With transition-state theory on rev-vdW-DF2//r²SCAN+rVV10 (no better than guessing on published processes), we obtain for the initial uptake of bis(cyclopentadienyl)dimethylhafnium with no inhibitor on bare Cu(111) versus AlN(0001), with NH2 on three in four of the top Al atoms and NH3 on the rest (precursor at 10 Pa) (remark: this method missed its lab check on sticking probabilities; first steps on ideal surfaces, not a film's selectivity; the limits are for a further step that takes 1 s or no time; this approach missed its lab check on selectivity; uptake on AlN is rough; uptake on Cu(111) may be too high) a lower limit of log10 of the uptake-rate ratio Cu(111)/AlN at 150 °C of 14.9, a lower limit of log10 of the uptake-rate ratio Cu(111)/AlN at 250 °C of 12.2, a lower limit of log10 of the uptake-rate ratio Cu(111)/AlN at 350 °C of 10.4, an upper estimate of log10 of the uptake rate on Cu(111) relative to AlN at 150 °C of 18.6 and an upper estimate of log10 of the uptake rate on Cu(111) relative to AlN at 250 °C of 14.9.